DFT results

- ordered GeSe0.5S0.5 (P21/m, no. 11): r²SCAN crystallographic density Dx 4.59 g/cm^3, signed distance to the hull of all other phases (positive above) 84 meV/atom, cohesive energy 3.50 eV atom⁻¹